Relaxed structures from a DFT study of an O vacancy near the interface of SiO2 on relaxed Si0.25Ge0.75(001)

They can include metastable forms and reference structures, such as a clean host or a free molecule. Learned potentials proposed many of the starting structures, and made any amorphous part.

A periodic cell (Ge140H8O143Si132, charge +1, net moment 1 μB), relaxed in HSE06:
423
Lattice="11.2212 11.2212 0 -11.2212 11.2212 0 0.0683 0.5976 30.4881" pbc="T T T"
O -0.654 5.573 0.1
O -0.65 16.795 0.095
O -0.076 0.338 0.358
O -0.082 11.529 0.369
Ge 1.663 7.421 0.484
O -5.844 9.297 0.49
O 5.377 9.287 0.458
O -7.63 11.124 0.457
O 3.577 11.104 0.465
Ge -4.534 12.394 0.515
Ge 6.669 12.387 0.489
Ge 1.671 18.644 0.484
Si 4.798 4.815 0.723
Si -4.536 6.377 0.745
Si 4.796 16.041 0.73
Si -4.537 17.597 0.736
Si 0.98 1.505 0.81
Si -1.138 10.368 0.832
Si 10.094 10.392 0.824
Si 0.972 12.698 0.813
Si -1.582 4.501 0.891
Si -1.58 15.723 0.884
Si -5.332 8.364 1.738
Si 5.885 8.367 1.718
Si -8.456 11.606 1.819
Si 2.759 11.591 1.827
Ge 2.902 5.81 1.866
Ge 5.669 14.148 1.927
Ge -5.545 14.155 1.936
Ge 2.902 17.034 1.873
Ge 0.097 8.637 1.964
Ge -2.873 11.407 2.044
Ge 8.342 11.417 2.024
Ge 0.103 19.873 1.955
Ge -0.166 3.046 2.113
Ge -0.165 14.262 2.101
Ge -2.901 5.749 2.332
Ge -2.898 16.975 2.323
Ge 1.461 4.405 3.336
Ge -6.932 7.265 3.285
Ge 4.289 7.268 3.275
Ge -4.157 9.812 3.334
Ge 7.063 9.816 3.314
Ge -9.634 10.028 3.309
Ge 1.581 10.018 3.316
Ge -7.05 12.833 3.332
Ge 4.168 12.828 3.329
Ge 1.459 15.621 3.332
Ge -1.36 7.273 3.43
Ge -1.357 18.503 3.417
Ge -1.518 1.607 3.512
Ge -1.509 12.828 3.516
Ge -4.197 15.415 3.583
Ge 7.018 15.404 3.581
Ge 0.04 0.142 4.733
Si -8.308 8.625 4.75
Si 2.915 8.62 4.749
Ge -5.628 11.307 4.685
Ge 5.594 11.305 4.677
Ge 0.043 11.361 4.74
Si 2.831 3.009 4.766
Ge 0.035 5.784 4.78
Ge 5.573 5.754 4.775
Si -2.739 8.606 4.845
Si 8.48 8.612 4.829
Si 2.83 14.226 4.763
Ge 0.033 17.007 4.77
Ge 5.573 16.968 4.779
Si -2.784 2.939 4.994
Si -2.78 14.164 4.992
Ge 1.437 1.592 6.133
Ge 1.478 7.222 6.126
Si 4.238 9.973 6.147
Ge 1.442 12.811 6.136
Ge -4.157 18.386 6.141
Ge 1.476 18.443 6.121
Si -1.357 4.378 6.2
Si 4.185 4.371 6.164
Ge -4.158 7.155 6.151
Si -6.986 9.974 6.152
Si -1.352 9.983 6.167
Si 9.865 9.983 6.159
Ge -4.221 12.706 6.188
Ge 6.997 12.701 6.187
Si -1.354 15.604 6.197
Si 4.182 15.586 6.164
Ge -5.587 8.591 7.539
Ge 5.637 8.594 7.537
Ge -8.372 11.374 7.546
Ge 2.857 11.372 7.547
Ge -5.628 14.186 7.547
Ge 5.59 14.179 7.548
Ge 0.03 2.98 7.57
Ge -2.755 5.752 7.587
Ge 2.831 5.771 7.563
Ge 0.035 8.596 7.564
Ge -2.747 11.344 7.576
Ge 8.471 11.339 7.575
Ge 0.035 14.205 7.567
Ge -2.756 16.983 7.577
Ge 2.829 16.99 7.558
Ge 0.029 19.817 7.556
Ge 1.446 4.357 8.997
Ge -6.996 7.19 8.971
Ge -1.384 7.196 9.004
Ge 4.23 7.198 8.972
Ge -4.155 9.946 8.989
Ge 7.065 9.944 8.994
Ge -9.764 9.966 8.998
Ge 1.469 9.966 9.002
Ge -7.015 12.805 9.004
Ge -1.372 12.797 8.988
Ge 4.212 12.797 9.011
Ge 9.84 12.793 8.989
Ge -4.162 15.549 8.981
Ge 7.056 15.533 8.988
Ge 1.452 15.576 9
Ge -1.386 18.419 9.002
Ge 0.001 5.734 10.399
Si -2.78 8.587 10.395
Si 2.867 8.576 10.401
Ge -5.573 11.377 10.386
Ge 0.038 11.376 10.409
Ge 5.653 11.371 10.402
Si -8.377 14.215 10.399
Si -2.743 14.186 10.383
Si 2.853 14.211 10.403
Si 8.465 14.163 10.398
Ge -5.602 16.974 10.371
Ge 0.007 16.961 10.395
Ge 5.622 16.971 10.368
Si -2.782 19.804 10.401
Si 2.857 19.795 10.39
Ge 0.025 22.593 10.41
Si -6.973 9.955 11.73
Si -1.4 9.961 11.731
Si -1.41 21.178 11.743
Si -1.408 4.322 11.761
Ge 1.457 7.148 11.759
Ge -4.185 7.179 11.763
Si 4.256 9.957 11.754
Ge -9.765 12.831 11.788
Ge -4.129 12.811 11.78
Ge 1.473 12.825 11.799
Ge 7.093 12.78 11.822
Si -1.382 15.545 11.767
Si -7.006 15.593 11.755
Si 4.234 15.579 11.757
Ge -4.185 18.395 11.772
Ge 1.458 18.367 11.763
Ge -2.793 5.72 13.137
Ge -0.032 8.542 13.087
Ge -8.307 11.376 13.116
Ge 2.924 11.377 13.149
Ge -5.567 14.269 13.138
Ge -2.775 16.94 13.137
Ge -0.03 19.773 13.092
Ge -0.006 2.994 13.201
Ge 2.826 5.701 13.21
Ge -5.625 8.579 13.176
Ge 5.599 8.565 13.2
Ge 8.495 11.311 13.238
Ge -2.722 11.362 13.176
Ge 0.034 14.23 13.217
Ge 5.667 14.264 13.165
Ge 2.856 16.931 13.193
Ge 1.408 9.953 14.413
Ge 1.411 21.189 14.411
Ge -1.384 7.088 14.543
Ge -6.882 12.811 14.541
Ge 4.124 7.207 14.631
Ge -4.118 9.917 14.566
Ge -1.356 12.81 14.63
Ge 4.361 12.805 14.581
Ge -1.361 18.297 14.554
Ge 4.158 18.413 14.621
Ge 1.405 4.336 14.699
Ge 7.1 9.838 14.658
Ge 9.846 12.808 14.654
Ge 1.501 15.54 14.708
Ge -4.205 15.664 14.652
Ge 7.009 15.679 14.675
Si -2.709 8.521 15.926
Si 2.657 8.605 15.937
Ge 0.11 11.337 15.948
Si 2.698 19.839 15.897
Ge 5.773 11.347 16.017
Ge -5.449 11.377 15.969
Si -8.397 14.04 15.959
Si 2.923 14.079 16.049
Si -2.796 14.223 15.971
Si 8.431 14.245 15.989
Si -2.695 19.62 16.044
Ge 0.1 22.548 15.961
Ge 0.001 5.813 16.136
Ge 5.536 5.866 16.102
Ge 0.11 17.067 16.093
Ge 5.58 17.146 16.134
Ge -7.411 10.376 17.024
Si -0.91 9.512 17.096
Ge 3.776 10.374 17.051
Si -9.147 12.06 17.137
Si 2.059 12.084 17.132
Si -0.892 20.712 17.13
Si -7.041 15.456 17.243
Si 0.819 7.831 17.256
Si -4.007 12.772 17.342
Si 7.221 12.784 17.34
Si 0.891 19.089 17.25
Si -4.152 7.385 17.424
Ge -1.26 15.457 17.374
Si 4.279 15.533 17.379
Ge -1.316 4.201 17.502
Si -4.246 18.478 17.529
H -0.288 3.164 17.978
H -0.301 14.437 18.002
O -2.824 12.141 18.31
O 8.464 12.171 18.263
O 3.266 5.027 18.394
O -3.455 6.282 18.381
O -4.729 8.544 18.448
Si -5.689 13.961 18.438
H -7.205 10.023 18.493
H 3.966 10.011 18.521
Si 5.553 13.905 18.546
O 3.287 16.321 18.471
O 6.487 8.432 18.561
O -1.339 9.956 18.625
O -1.294 21.193 18.655
O -9.245 12.04 18.799
O 1.861 12.045 18.79
O -3.75 17.254 18.75
O 1.014 7.716 18.904
O 1.127 18.991 18.903
O 4.344 12.873 18.969
Si -2.335 5.502 19.239
O -6.752 12.952 19.16
Si -2.129 16.702 19.219
Si -2.22 11.08 19.375
Si 9.035 11.125 19.355
O -4.995 14.886 19.614
O 0.879 16.508 19.627
O -1.229 17.974 19.622
Si 2.417 4.627 19.714
O 0.942 5.249 19.689
Si 2.91 12.861 19.715
Si 2.369 15.886 19.731
O -1.26 6.592 19.791
Si -8.246 12.85 19.78
O 2.228 14.308 19.805
O 2.26 3.057 19.87
Si -4.569 9.148 19.944
O 6.241 14.389 19.925
Si 0.38 18.016 19.945
Si 0.336 6.72 19.985
Si 6.676 9.199 19.989
O -3.511 10.361 20.036
O 7.699 10.429 19.956
Si -4.417 16.271 20.1
O -3.08 4.841 20.524
O -6.01 9.691 20.476
O 5.234 9.735 20.503
O -1.261 11.835 20.458
O 9.973 11.857 20.469
O -2.87 16.076 20.562
O -5.515 17.032 20.937
O 3.177 5.124 21.034
O -4.09 7.99 20.984
Si 6.707 15.48 21.001
O 7.231 8.128 21.079
O 2.964 16.382 21.132
O 5.56 16.616 21.061
O -8.05 12.252 21.247
O 3.179 12.325 21.197
O 3.879 7.62 21.263
O 3.991 18.741 21.286
O 0.673 7.178 21.489
O 0.628 18.401 21.479
Si 4.262 6.107 21.644
Si -6.783 9.005 21.733
Si 4.402 9.073 21.736
Si 4.211 17.201 21.713
Si -0.657 11.482 21.93
Si 10.549 11.473 21.946
O -8.078 9.837 22.193
O 3.131 9.93 22.185
O -1.133 9.966 22.175
O -10.286 11.415 22.184
O 0.949 11.514 22.154
O -1.22 21.192 22.163
Si -8.68 11.333 22.402
Si 2.549 11.433 22.375
O 6.856 14.709 22.396
Si -4.279 7.987 22.596
Si 6.938 8.088 22.678
O -5.653 8.819 22.906
O 5.504 8.826 22.922
O -1.308 12.475 23.01
O 9.919 12.483 23.026
Si 0.515 6.918 23.072
Si 0.468 18.131 23.068
O 4.268 5.878 23.235
O -4.364 6.482 23.161
O -4.292 17.781 23.168
O -3.027 8.629 23.328
O 4.168 17.046 23.317
O -0.225 5.52 23.376
O -0.221 16.706 23.375
O 8.095 8.809 23.496
Si -1.532 9.148 23.495
Si -1.573 20.409 23.518
O -0.409 8.041 23.745
O -0.544 19.204 23.689
O 1.955 6.949 23.779
O 3.071 11.926 23.818
Si -4.754 14.273 23.811
O 1.889 18.233 23.812
O -8.178 11.825 23.857
Si 6.576 14.271 23.919
O -6.089 13.416 24.098
O 5.203 13.448 24.069
O -3.541 13.261 24.175
O -1.375 3.485 24.338
Si -1.937 13.189 24.307
Si 3.248 6.272 24.444
O 7.729 13.232 24.358
Si 9.339 13.199 24.352
O -1.374 14.674 24.36
Si 3.174 17.539 24.498
Si -1.102 5.021 24.638
Si -1.096 16.212 24.645
Si -4.054 17.158 24.645
Si -4.066 5.931 24.66
O -4.689 15.661 24.688
O -2.466 5.863 24.827
O -1.6 10.067 24.782
O 6.567 15.644 24.795
O -2.464 17.045 24.844
O -1.437 21.341 24.783
Si -7.186 12.559 24.91
Si 4.078 12.625 24.881
O 2.878 4.945 25.266
O 3.939 7.35 25.418
O 2.775 16.254 25.37
O 3.915 18.621 25.435
O -4.718 6.989 25.707
O 6.515 6.976 25.715
O -1.548 12.44 25.689
O 9.833 12.483 25.716
O -8.063 13.614 25.748
O 3.197 13.687 25.703
O 4.74 11.581 25.943
O -0.264 5.167 26.002
Si -1.07 10.929 25.998
Si 10.274 10.962 26.023
O -6.478 11.55 25.969
O -0.257 16.373 26.005
O 0.547 10.845 26.097
O 0.66 22.07 26.158
Si 3.229 3.857 26.401
Si -6.05 7.591 26.441
Si 5.174 7.579 26.437
Si 3.212 15.118 26.421
O -6.006 9.148 26.885
O 5.175 9.147 26.852
O -6.56 15.391 27.075
O 4.652 15.423 27.078
Si 4.469 10.577 27.202
O 2.858 10.444 27.323
Si -6.705 10.57 27.252
O -1.686 10.308 27.358
O 9.606 10.332 27.355
O -8.306 10.433 27.443
Si 1.384 11.054 27.473
O 2.18 3.891 27.604
Si -0.499 5.095 27.59
Si -9.773 11.06 27.559
O 2.186 15.083 27.64
Si -0.495 16.315 27.593
O 4.987 6.697 27.779
O 1.319 12.622 27.803
O 4.989 17.934 27.785
O -9.849 12.629 27.88
O -1.997 16.818 27.947
O -2.002 5.589 27.951
O -0.271 3.578 28.148
O -0.28 14.799 28.156
Si -5.985 16.374 28.215
Si 5.233 16.392 28.224
O 0.567 6.118 28.265
O -4.42 15.987 28.33
O 6.794 15.992 28.344
O 0.573 17.339 28.262
Si 1.192 2.912 28.405
Si 1.173 14.103 28.396
O 0.607 10.247 28.64
O 4.991 11.14 28.648
Si -0.947 9.765 28.689
O -6.15 11.156 28.674
Si -0.917 20.996 28.701
O 0.639 21.473 28.702
O -0.895 8.17 28.867
O -0.878 19.399 28.866
Si -3.155 5.44 29.07
Si -3.154 16.662 29.061
Si 0.164 7.096 29.494
Si 0.174 18.318 29.493
O -3.694 6.834 29.747
H 7.421 13.543 29.733
O -6.693 16.185 29.654
O 4.52 16.202 29.66
O -3.698 18.055 29.737
H -3.779 13.542 29.757
O -1.734 10.398 29.941
O 9.494 10.409 29.938
O 1.561 2.904 29.97
O 1.555 14.057 29.955
O -2.553 15.709 30.245
O -2.555 4.484 30.253
Si -6.106 11.335 30.308
Si 5.086 11.322 30.282
H 2.735 9.039 30.435
H 2.751 20.254 30.437

A periodic cell (Ge140H8O143Si132), relaxed in HSE06:
423
Lattice="11.2212 11.2212 0 -11.2212 11.2212 0 0.0683 0.5976 30.4881" pbc="T T T"
O -0.657 5.596 0.085
O -0.632 16.792 0.122
O -0.056 11.559 0.346
O -0.06 0.311 0.362
O -5.812 9.296 0.423
O -7.613 11.107 0.442
Ge 1.67 7.433 0.479
O 5.371 9.293 0.451
O 3.575 11.115 0.459
Ge -4.532 12.4 0.482
Ge 6.67 12.385 0.475
Ge 1.689 18.644 0.504
Si 4.804 4.834 0.709
Si -4.519 6.382 0.733
Si 4.812 16.049 0.713
Si -4.527 17.612 0.745
Si 1 1.48 0.788
Si -1.111 10.393 0.81
Si 10.104 10.371 0.82
Si 0.982 12.733 0.825
Si -1.567 4.509 0.879
Si -1.574 15.727 0.907
Si -5.325 8.379 1.699
Si 5.883 8.38 1.717
Si -8.437 11.592 1.805
Si 2.763 11.605 1.827
Ge 2.908 5.82 1.861
Ge -5.545 14.159 1.913
Ge 5.676 14.152 1.915
Ge 2.92 17.029 1.877
Ge 0.105 8.655 1.955
Ge -2.864 11.418 2.015
Ge 8.348 11.411 2.007
Ge 0.108 19.864 1.968
Ge -0.143 3.044 2.079
Ge -0.168 14.267 2.13
Ge -2.889 5.751 2.325
Ge -2.897 16.982 2.336
Ge 1.466 4.407 3.326
Ge -6.917 7.277 3.272
Ge 4.29 7.276 3.275
Ge -4.153 9.822 3.307
Ge 7.064 9.825 3.314
Ge -9.626 10.029 3.309
Ge 1.584 10.031 3.316
Ge -7.043 12.834 3.318
Ge 4.176 12.838 3.328
Ge 1.467 15.628 3.343
Ge -1.354 7.284 3.42
Ge -1.354 18.504 3.433
Ge -1.506 1.611 3.488
Ge -1.519 12.825 3.522
Ge -4.204 15.413 3.578
Ge 7.023 15.41 3.574
Ge 0.043 0.147 4.728
Si -8.301 8.625 4.747
Ge -5.622 11.311 4.674
Ge 5.597 11.313 4.681
Ge 0.039 11.364 4.744
Si 2.833 3.009 4.756
Ge -5.642 5.755 4.774
Ge 0.037 5.787 4.771
Ge 5.57 5.756 4.775
Si -2.742 8.614 4.83
Si 2.913 8.626 4.751
Si 8.478 8.618 4.833
Si 2.835 14.23 4.77
Ge 0.038 17.01 4.782
Si -2.775 2.94 4.98
Si -2.789 14.164 4.994
Ge 1.439 1.596 6.13
Ge -4.155 7.164 6.146
Ge 1.476 7.223 6.127
Ge 7.062 7.167 6.143
Si -6.982 9.978 6.145
Si 4.237 9.978 6.149
Ge 1.439 12.815 6.138
Ge 1.48 18.449 6.127
Si -1.356 4.381 6.196
Si 4.181 4.371 6.163
Si -1.359 9.984 6.167
Si 9.866 9.991 6.16
Ge -4.226 12.706 6.191
Ge 7.004 12.709 6.188
Si -1.359 15.603 6.199
Si 4.188 15.595 6.168
Ge -5.588 8.595 7.539
Ge 5.632 8.595 7.54
Ge -8.37 11.375 7.544
Ge 0.032 2.983 7.57
Ge -2.757 5.759 7.584
Ge 2.826 5.769 7.565
Ge 0.027 8.596 7.565
Ge -2.753 11.343 7.581
Ge 8.473 11.344 7.581
Ge 2.851 11.375 7.551
Ge -5.634 14.186 7.551
Ge 0.028 14.205 7.572
Ge 5.595 14.187 7.555
Ge -2.761 16.983 7.579
Ge 2.829 16.994 7.566
Ge 0.029 19.822 7.561
Ge -1.378 1.576 8.996
Ge 1.444 4.355 9.007
Ge -6.997 7.2 8.978
Ge -1.39 7.196 9.012
Ge 4.224 7.196 8.976
Ge -4.163 9.948 8.998
Ge 7.061 9.947 8.996
Ge -9.763 9.971 9.002
Ge 1.458 9.968 9.006
Ge -7.019 12.803 9.011
Ge -1.382 12.797 8.994
Ge 4.205 12.803 9.014
Ge -4.169 15.549 8.985
Ge 7.056 15.549 8.997
Ge 1.443 15.579 9.004
Ge -1.391 18.419 9.004
Ge 0.001 5.737 10.408
Si -2.793 8.584 10.405
Si 2.858 8.577 10.401
Ge -5.581 11.377 10.402
Ge 0.025 11.376 10.417
Ge 5.644 11.374 10.403
Si -8.379 14.208 10.412
Si -2.755 14.184 10.392
Si 2.839 14.213 10.41
Si 8.475 14.181 10.4
Ge -5.611 16.971 10.378
Ge -0.005 16.958 10.402
Ge 5.607 16.976 10.384
Si -2.79 19.801 10.402
Si 2.855 19.802 10.402
Ge 0.028 22.594 10.419
Si -1.416 9.961 11.741
Si -1.413 21.174 11.741
Si -1.391 4.324 11.784
Ge 1.458 7.147 11.77
Ge -4.2 7.181 11.782
Si -6.982 9.963 11.756
Si 4.245 9.955 11.756
Ge -9.76 12.822 11.812
Ge -4.142 12.812 11.798
Ge 1.454 12.829 11.809
Ge 7.084 12.806 11.802
Si -1.402 15.545 11.778
Si -7.006 15.583 11.769
Si 4.206 15.588 11.773
Ge -4.196 18.394 11.777
Ge 1.45 18.367 11.763
Ge -2.799 5.718 13.144
Ge -0.04 8.544 13.088
Ge 2.912 11.38 13.149
Ge -0.043 19.753 13.094
Ge 0.029 3.005 13.235
Ge 2.836 5.705 13.22
Ge -5.647 8.577 13.205
Ge 5.585 8.563 13.204
Ge 8.485 11.342 13.197
Ge -8.312 11.373 13.167
Ge -2.739 11.357 13.195
Ge 0.005 14.223 13.233
Ge -5.573 14.265 13.171
Ge 5.652 14.273 13.162
Ge -2.804 16.931 13.15
Ge 2.814 16.927 13.223
Ge 1.398 9.954 14.416
Ge 1.391 21.16 14.429
Ge -1.387 7.086 14.545
Ge -4.141 9.919 14.596
Ge 7.093 9.889 14.603
Ge -6.883 12.817 14.599
Ge 4.343 12.817 14.579
Ge 9.84 12.81 14.633
Ge -1.389 18.291 14.556
Ge 4.114 18.417 14.647
Ge 1.47 4.331 14.75
Ge 4.143 7.177 14.659
Ge -1.39 12.81 14.656
Ge 1.43 15.55 14.749
Ge -4.227 15.666 14.689
Ge 6.993 15.681 14.68
Si -2.714 8.515 15.933
Si 2.659 8.596 15.922
Ge 0.085 22.556 15.944
Ge 0.096 11.337 15.954
Ge -5.475 11.361 16.028
Ge 5.764 11.358 15.999
Si 2.892 14.084 16.043
Si -2.818 14.224 16.009
Si 8.427 14.238 15.975
Si -2.711 19.701 15.961
Si 2.63 19.8 15.957
Ge 0.013 5.81 16.123
Si -8.304 14.091 16.085
Ge 5.556 17.149 16.139
Ge 5.575 5.896 16.171
Ge -0.03 17.004 16.163
Ge -7.473 10.364 17.047
Ge 3.773 10.37 17.03
Si -0.908 9.5 17.1
Si -9.188 12.083 17.124
Si 2.055 12.08 17.127
Si -0.919 20.729 17.107
Si 0.825 7.825 17.242
Si 7.223 12.78 17.333
Si 0.776 19.021 17.277
Si -4.168 7.386 17.428
Si -4.016 12.771 17.387
Si 4.263 15.518 17.375
Ge -1.316 4.198 17.473
Ge -1.371 15.398 17.544
Si -6.911 15.501 17.46
Si -4.144 18.548 17.475
H -0.301 3.153 17.958
H -0.342 14.351 18
O -2.776 12.124 18.281
O 8.431 12.157 18.288
O -3.487 6.264 18.377
O 6.509 8.543 18.439
O 3.328 5.082 18.545
O -4.725 8.548 18.462
H -7.282 10.014 18.52
H 3.966 10.008 18.5
Si 5.553 13.897 18.523
O 3.288 16.284 18.496
O -3.527 17.451 18.505
O -1.33 9.926 18.638
O -1.333 21.182 18.639
Si -5.667 13.843 18.667
O -9.404 12.048 18.781
O 1.877 12.035 18.787
O 1.018 7.693 18.889
O -6.898 12.784 18.926
O 4.377 12.821 18.925
O 0.886 18.87 18.93
Si -2.343 5.49 19.207
Si -2.196 11.076 19.368
Si 9.014 11.105 19.369
Si -2.436 16.607 19.351
O 0.885 5.199 19.603
Si -8.312 12.799 19.71
Si 2.967 12.797 19.712
O 0.892 16.389 19.671
Si 2.378 4.63 19.776
O -1.279 6.593 19.755
Si 2.396 15.831 19.77
O 2.309 3.049 19.877
Si 0.321 6.681 19.94
Si -4.566 9.175 19.948
Si 6.667 9.172 19.922
O 2.328 14.251 19.889
O 6.191 14.405 19.92
O -1.338 17.664 19.931
O -3.51 10.392 20.027
O 7.703 10.401 20.015
Si 0.266 17.842 20.015
O -5.106 14.186 20.164
O -1.224 11.827 20.445
O -3.067 4.808 20.492
O -6.01 9.71 20.482
O 5.223 9.69 20.463
O 9.968 11.844 20.471
O -3.184 15.875 20.615
O -4.074 8.039 21.006
O 7.175 8.024 20.959
Si 6.708 15.488 20.978
O -5.714 16.521 21.111
O 5.6 16.662 21.052
O 2.91 5.166 21.192
O 4.018 7.502 21.241
O -8.031 12.206 21.165
O 3.276 12.192 21.161
Si -4.617 15.322 21.212
O 3.002 16.358 21.156
O 3.978 18.745 21.24
O 0.68 7.104 21.448
O 0.659 18.326 21.498
Si 4.185 5.973 21.725
Si -6.81 9.005 21.712
Si 4.457 8.983 21.71
Si 4.235 17.218 21.695
Si -0.582 11.463 21.898
Si 10.566 11.479 21.942
O 1.026 11.406 22.082
O -8.11 9.83 22.177
O 3.181 9.817 22.208
O -1.139 9.98 22.17
O -10.268 11.489 22.185
O -1.128 21.178 22.164
Si 2.619 11.335 22.348
Si -8.662 11.349 22.365
O 6.86 14.723 22.377
Si -4.294 8.045 22.612
Si 6.969 8.005 22.562
O -5.71 8.802 22.908
O 5.576 8.789 22.887
Si 0.474 6.856 23.023
O -1.104 12.511 22.997
O 9.898 12.46 23.031
O -4.285 17.705 23.076
Si 0.496 18.102 23.083
O -4.285 6.532 23.157
O 4.177 5.887 23.337
O 8.17 8.683 23.345
O 4.23 17.087 23.305
O -0.176 5.419 23.363
O -3.123 8.811 23.369
O -0.233 16.697 23.401
Si -1.565 9.143 23.467
Si -4.698 14.362 23.478
Si -1.536 20.367 23.484
O -0.592 7.894 23.601
O -3.453 13.356 23.733
O -0.462 19.215 23.725
O 1.868 7.027 23.811
O -8.103 11.869 23.791
O 3.109 11.888 23.789
O -5.985 13.424 23.831
O 1.92 18.2 23.818
Si 6.572 14.293 23.898
O 5.189 13.486 24.045
Si -1.921 13.208 24.193
O 7.712 13.245 24.346
O -1.354 3.439 24.397
Si 9.32 13.17 24.359
Si 3.149 6.345 24.501
O -1.34 14.664 24.46
O -4.665 15.615 24.541
Si 3.219 17.535 24.487
Si -1.07 4.983 24.639
Si -4.027 5.946 24.646
Si -4.077 17.128 24.576
Si -1.104 16.221 24.676
O -2.431 5.832 24.821
O -1.415 9.967 24.802
Si -7.053 12.635 24.766
O 6.572 15.671 24.768
O -2.491 17.033 24.848
O -1.56 21.288 24.77
Si 4.088 12.627 24.854
O 2.824 16.235 25.34
O 2.761 5.042 25.352
O 3.942 18.618 25.437
O 3.862 7.421 25.464
O 6.445 6.944 25.618
O -1.773 12.378 25.578
O -7.893 13.726 25.597
O -4.677 7.01 25.693
O 9.782 12.423 25.717
O 3.201 13.674 25.699
O -6.386 11.63 25.878
O 4.778 11.609 25.923
O -0.232 5.176 25.998
Si 10.224 10.898 25.989
Si -1.09 10.969 25.974
O -0.255 16.436 26.022
O 0.522 11.078 26.11
O 0.618 22.002 26.069
Si 3.269 3.906 26.368
Si -6.012 7.619 26.418
Si 5.165 7.609 26.402
Si 3.246 15.113 26.408
O -5.976 9.193 26.815
O 5.208 9.181 26.809
O -6.527 15.498 27.026
Si -6.673 10.631 27.146
O 4.685 15.438 27.06
O 2.86 10.467 27.243
Si 4.478 10.596 27.166
O -1.68 10.336 27.341
O 9.606 10.274 27.345
O -8.282 10.487 27.274
Si -9.775 11.036 27.44
Si 1.408 11.118 27.466
O 2.256 3.806 27.596
Si -0.465 5.099 27.583
O 2.232 15.111 27.64
Si -0.471 16.325 27.608
O 5.046 6.768 27.779
O -9.893 12.605 27.753
O 5.036 17.966 27.77
O -1.968 5.591 27.949
O 1.44 12.649 27.924
O -1.969 16.824 27.977
O -0.231 3.579 28.126
O -0.24 14.796 28.135
Si -5.958 16.439 28.202
Si 5.262 16.417 28.202
O 0.601 6.116 28.267
O -4.402 16.017 28.337
O 6.821 16.006 28.325
O 0.61 17.32 28.298
Si 1.213 2.864 28.355
Si 1.226 14.15 28.43
O 0.631 10.252 28.589
O 4.968 11.141 28.634
O -6.174 11.184 28.611
O 0.685 21.447 28.62
Si -0.924 9.779 28.657
Si -0.875 20.973 28.68
O -0.87 8.182 28.833
O -0.841 19.381 28.877
Si -3.13 5.447 29.059
Si -3.135 16.676 29.08
Si 0.179 7.108 29.482
Si 0.203 18.305 29.52
O -6.686 16.236 29.63
O 4.543 16.228 29.637
O -3.67 6.839 29.738
H 7.421 13.546 29.72
H -3.773 13.559 29.73
O -3.672 18.071 29.753
O 1.589 2.812 29.917
O -1.696 10.412 29.918
O 9.544 10.398 29.915
O 1.562 14.161 30.002
O -2.538 4.486 30.242
Si -6.102 11.337 30.252
Si 5.078 11.325 30.268
O -2.545 15.715 30.263
H 2.745 9.048 30.428
H 2.76 20.26 30.452
